Within RPBE//rev-vdW-DF2, NO_ads → N_ads + O_ads on the (111) surface of platinum is found to have an activation barrier from the adsorbed reactant of 2.31 eV. Within r²SCAN, vacancy-mediated antimony diffusion in W (space group Im3̄m) (on W's site, paired with a vacancy of W) (remark: this method missed its lab check on differences between solutes) is found to have an activation energy of diffusion with equilibrium vacancies of 5.09 eV and an activation energy of diffusion at a fixed vacancy concentration of 1.48 eV. the reaction Sc(cyclo[C(CH2)CHCHCHCH])* → Sc* + cyclo[C(CH2)CHCHCHCH]* on Sc/Si-terminated ScSi(010) (axes c < a < b) was studied in rev-vdW-DF2 (remark: this method puts whole depositions too far uphill), where its reaction energy (each species adsorbed separately) equals 1.08 eV. the gas-phase dissociative electron attachment e⁻ + MnCpF → MnF + Cp⁻ was studied in CCSD(T)//ωB97X-D3(BJ) (remark: not checked against measurements), where its thermochemical threshold energy at 0 K equals 1.58 eV. The etch step (*N)2(*NH)Si(NH2) + HF(g) + MeOH(g) → (*N)2(*NH)SiF + CH3OH(g) + NH3(g) (HF replacing NH2, with MeOH as the proton's relay) on β-Si3N4(0001) with 6.0 NH2 and 6.0 NH per nm² (1.50 nm² cell) was studied in HSE06-D3(BJ)//r2SCAN+rVV10 (remark: r2SCAN+rVV10 missed its lab check on barriers), where its transition-state energy (relative to the separated reactants) equals -0.11 eV and its reverse barrier (from the adsorbed products) equals 1.55 eV. Within r²SCAN, TaAl₃ (space group I4/mmm) (D022 structure, in tension along [111], other stresses relaxed) (remark: past the first instability in r2SCAN) is found to have a volume change (at 15% tensile strain) of 9.8 %, a volume change (at 17.5% tensile strain) of 11.2 %, a volume change (at 20% tensile strain) of 12.6 %, a volume change (at 22.5% tensile strain) of 14.2 %, a volume change (at 25% tensile strain) of 15.7 % and a volume change (at 27.5% tensile strain) of 17.1 %. Within binary-encounter-Bethe (BEB) theory on G0W0 levels//ωB97X-D3(BJ), gaseous Bi(vinyl)2 (name: divinylbismuth) (remark: not checked against measurements) is found to have an electron energy at the peak of the ionization cross section of 62 eV. Zr(cyclo[CCHCHCHCH])(N(CH3)2)3 adsorbed on Al-terminated D023-ZrAl3(110) was studied in rev-vdW-DF2, where its longest Zr-C bond length within the adsorbate equals 2.89 Å and its longest C-C bond length within the adsorbate equals 1.48 Å. The Li_Al-Hf_Al complex in 2H-AlN (in its lowest form at each charge) was studied in HSE (remark: not checked against measurements), where its transition level above valence band (0/-1) equals 1.27 eV, its pressure coefficient of the transition level's height above the valence band (0/-1) equals -5 meV/GPa and its pressure coefficient of the transition level's depth below the conduction band (0/-1) equals 48 meV/GPa. An ordered monolayer of the thiol C6H6S (R-SH → RS* + ½ H2, R = phenyl) on bare (100) surface of ZrN was studied in BEEF-vdW on rev-vdW-DF2 geometries (remark: not checked against measurements; a small difference, which magnifies errors), where its reaction energy per added molecule (on going from 3.18 to 3.82 per nm², negative if favourable) equals -1.5 eV and its reaction energy per added molecule (on going from 3.82 to 4.77 per nm², negative if favourable) equals -0.7 eV. The Fᵢ-B_Ge complex in zinc blende SiGe (space group F4̄3m) (an ordered alloy, charge -1, spin 1/2, about Cs symmetry, nucleus: Si with 4 Ge at 2.38 to 2.40 Å, 5.54 Å from the atom with the most spin, mean of 2 alike) was studied in DD-PBE0 on HSE06 geometries (remark: this charge is never the stable one; probably depends on the cell's size), where its net spin on the atom (in its Voronoi cell) equals 0.021 electrons. The Rh_Ti defect in antiferrodistortive SrTiO₃ (charge +1, spin 1, about C1 symmetry, nucleus: O with 1 Ti at 1.92 Å, 1 Rh at 1.99 Å and 2 Sr at 2.71 Å, 1.99 Å from the atom with the most spin) was studied in r2SCAN on HSE06 geometries (remark: some of the distortion may be the host's own; in a test radical the isotropic part was over 25% off the all-electron value), where its isotropic ¹⁷O hyperfine coupling a equals -1.11 MHz and its axial ¹⁷O hyperfine coupling b (A∥ = a + 2b) equals -2.53 MHz.